First-principles data

Hg2PoTe (Cmmm) by HSE06 with spin-orbit coupling -> signed inversion gap at the HSE06 level (positive if normal, negative if inverted) -0.45 eV
CaGa2BiAs (calcium gallium bismuth arsenide) (P21/m) by HSE06 with spin-orbit coupling -> signed inversion gap at the HSE06 level (positive if normal, negative if inverted) -0.23 eV